[r2SCAN] low-density amorphous InGaZnO4 (5.24 g/cm³), In atom (bonded to 5 O at 2.05 to 2.23 Å), no defects, quench #8 (remark: such values missed their lab check, which had only other elements; a learned potential made the glass): nuclear quadrupole interaction constant C_Q(¹¹⁵In) = 243 MHz, quadrupolar asymmetry parameter ηQ = 0.77
[r2SCAN with semicore states] amorphous oxide with a metal composition of In:Ga:Zn = 3:1:2, In atom (bonded to 6 O at 2.06 to 2.41 Å), no defects, quench #1 (remark: such values missed their lab check, which had only other elements; a learned potential made the glass): nuclear quadrupole interaction constant C_Q(¹¹⁵In) = 289 MHz
[LAK on r2SCAN geometries] amorphous In-Ga-Zn oxide (In:Ga:Zn = 3:1:1), In atom (bonded to 6 O; 3.24 Å from the defect) at an O vacancy (charge 0; the missing O was bonded to 3 In; nearest metals In at 1.7 Å, In at 1.8 Å, In at 2.2 Å, In at 3.2 Å and Ga at 3.6 Å) (remark: such values missed their lab check, which had only other elements; a learned potential made the glass): nuclear quadrupole interaction constant C_Q(¹¹⁵In) = 206 MHz
[r2SCAN] amorphous oxide with a metal composition of In:Ga:Zn = 4:2:3, In atom (bonded to 6 O; 3.67 Å from the defect) at an O vacancy (charge +2; the missing O was bonded to 4 In; nearest metals In at 2.3 Å, In at 2.3 Å, In at 2.6 Å, In at 2.6 Å and In at 3.3 Å) (remark: such values missed their lab check, which had only other elements; a learned potential made the glass): nuclear quadrupole interaction constant C_Q(¹¹⁵In) = -283 MHz, quadrupolar asymmetry parameter ηQ = 0.85
[r2SCAN] amorphous In-Ga-Zn oxide (In:Ga:Zn = 2:1:3), In atom (bonded to 6 O; 3.31 Å from the defect) at an O vacancy holding one H (charge +1; as H on metal; the missing O was bonded to 2 In and 1 Zn; nearest metals Zn at 1.8 Å, In at 2.0 Å, In at 2.3 Å, In at 3.3 Å and Zn at 3.5 Å) (remark: such values missed their lab check, which had only other elements; a learned potential made the glass): nuclear quadrupole interaction constant C_Q(¹¹⁵In) = -211 MHz, quadrupolar asymmetry parameter ηQ = 0.76
[LAK on r2SCAN geometries] amorphous In2O3, In atom (bonded to 5 O; 2.23 Å from the defect) at an O vacancy (charge +2; the missing O was bonded to 4 In; nearest metals In at 2.2 Å, In at 2.4 Å, In at 2.4 Å, In at 2.7 Å and In at 4.0 Å) (remark: such values missed their lab check, which had only other elements; a learned potential made the glass): nuclear quadrupole interaction constant C_Q(¹¹⁵In) = 118 MHz
[HSE06 on r2SCAN geometries] amorphous oxide with a metal composition of In:Ga:Zn = 2:1:2, In atom (bonded to 6 O; 3.44 Å from the defect) at an O vacancy (charge 0; the missing O was bonded to 1 In and 2 Ga; nearest metals Ga at 1.6 Å, Ga at 1.6 Å, In at 2.7 Å, Ga at 3.2 Å and Zn at 3.3 Å) (remark: such values missed their lab check, which had only other elements; a learned potential made the glass): nuclear quadrupole interaction constant C_Q(¹¹⁵In) = -202 MHz
[r2SCAN] amorphous oxide with a metal composition of In:Ga:Zn = 4:1:1, In atom (bonded to 5 O and 1 H; to 6 O without the defect; 2.10 Å from the defect) at an O vacancy holding one H (charge +1; as H on metal; the missing O was bonded to 3 In and 1 Zn; nearest metals Zn at 1.9 Å, In at 2.1 Å, In at 2.2 Å, In at 2.4 Å and In at 3.6 Å) (remark: such values missed their lab check, which had only other elements; a learned potential made the glass; the sign means little, as η is near 1): nuclear quadrupole interaction constant C_Q(¹¹⁵In) = 139 MHz, quadrupolar asymmetry parameter ηQ = 1
[LAK on r2SCAN geometries] amorphous In-Ga-Zn oxide (In:Ga:Zn = 5:1:6), In atom (bonded to 5 O; to 4 O without the defect; 3.18 Å from the defect) at an O vacancy (charge +2; the missing O was bonded to 1 In and 3 Zn; nearest metals Zn at 1.8 Å, Zn at 2.4 Å, Zn at 2.5 Å, Zn at 2.9 Å and In at 3.2 Å) (remark: such values missed their lab check, which had only other elements; a learned potential made the glass): nuclear quadrupole interaction constant C_Q(¹¹⁵In) = -178 MHz
[LAK on r2SCAN geometries] amorphous oxide with a metal composition of In:Ga:Zn = 2:2:1, In atom (bonded to 6 O; 2.69 Å from the defect) at interstitial H (charge +1; as a hydroxyl; nearest metals Zn at 2.4 Å, Zn at 2.4 Å, In at 2.7 Å, In at 3.4 Å and Ga at 3.5 Å) (remark: such values missed their lab check, which had only other elements; a learned potential made the glass; the sign means little, as η is near 1): nuclear quadrupole interaction constant C_Q(¹¹⁵In) = -130 MHz
[LAK on r2SCAN geometries] amorphous In-Zn oxide (In:Zn = 1:2), In atom (bonded to 4 O; 3.33 Å from the defect) at an O vacancy holding two H (charge +2; as one H on metal and a hydroxyl; the missing O was bonded to 2 In and 2 Zn; nearest metals Zn at 2.0 Å, In at 2.1 Å, In at 2.6 Å, Zn at 3.0 Å and Zn at 3.0 Å) (remark: such values missed their lab check, which had only other elements; a learned potential made the glass): nuclear quadrupole interaction constant C_Q(¹¹⁵In) = -142 MHz
[HSE06 on r2SCAN geometries] amorphous ternary oxide containing indium and zinc in a mole ratio of 5 to 1, In atom (bonded to 5 O at 2.08 to 2.19 Å), no defects, quench #2 (remark: such values missed their lab check, which had only other elements; a learned potential made the glass; the sign means little, as η is near 1): nuclear quadrupole interaction constant C_Q(¹¹⁵In) = 254 MHz
[HSE06 on r2SCAN geometries] amorphous oxide with a metal composition of In:Ga:Zn = 10:1:1, In atom (bonded to 7 O; to 6 O without the defect; 3.21 Å from the defect) at interstitial H (charge -1; as a hydroxyl; nearest metals In at 2.4 Å, In at 2.5 Å, In at 2.5 Å, In at 2.6 Å and In at 3.1 Å) (remark: such values missed their lab check, which had only other elements; a learned potential made the glass; it may ionize in a larger cell; metals trap two of the electrons, and in HSE06 such forms are almost never as stable as charge +1; includes a lasting rearrangement of the glass): nuclear quadrupole interaction constant C_Q(¹¹⁵In) = 261 MHz
[LAK on r2SCAN geometries] amorphous ternary oxide containing indium and gallium in a mole ratio of 3 to 1, In atom (bonded to 4 O and 2 H; to 5 O without the defect; 1.91 Å from the defect) at an O vacancy holding two H (charge 0; as two H on metals; the missing O was bonded to 3 In; nearest metals In at 1.9 Å, In at 2.1 Å, In at 2.1 Å, In at 3.7 Å and In at 3.7 Å) (remark: such values missed their lab check, which had only other elements; a learned potential made the glass): nuclear quadrupole interaction constant C_Q(¹¹⁵In) = -275 MHz
[HSE06 on r2SCAN geometries] amorphous oxide with a metal composition of In:Ga:Zn = 2:1:1, In atom (bonded to 5 O at 2.03 to 2.47 Å), no defects, quench #1 (remark: such values missed their lab check, which had only other elements; a learned potential made the glass): nuclear quadrupole interaction constant C_Q(¹¹⁵In) = -335 MHz
[LAK on r2SCAN geometries] amorphous ternary oxide containing indium and zinc in a mole ratio of 2 to 1, In atom (neighbours O at 2.05, 2.08, 2.16, 2.17 and 2.28 Å; nearest metal Zn at 3.07 Å; 2.37 Å from the defect) at interstitial H (charge +1; as a hydroxyl; nearest metals In at 2.4 Å, In at 2.7 Å, In at 2.8 Å, In at 2.9 Å and In at 3.3 Å) (remark: such values missed their lab check, which had only other elements; a learned potential made the glass): nuclear quadrupole interaction constant C_Q(¹¹⁵In) = -333 MHz, quadrupolar asymmetry parameter ηQ = 0.36
[r2SCAN] amorphous ternary oxide containing indium and gallium in a mole ratio of 1 to 1, In atom (bonded to 5 O; to 6 O without the defect; 3.96 Å from the defect) at interstitial H (charge -1; as a hydroxyl; nearest metals Ga at 2.5 Å, In at 2.7 Å, Ga at 2.8 Å, In at 3.1 Å and Ga at 3.3 Å) (remark: such values missed their lab check, which had only other elements; a learned potential made the glass; it may ionize in a larger cell; metals trap two of the electrons, and in HSE06 such forms are almost never as stable as charge +1; includes a lasting rearrangement of the glass): nuclear quadrupole interaction constant C_Q(¹¹⁵In) = 230 MHz, quadrupolar asymmetry parameter ηQ = 0.47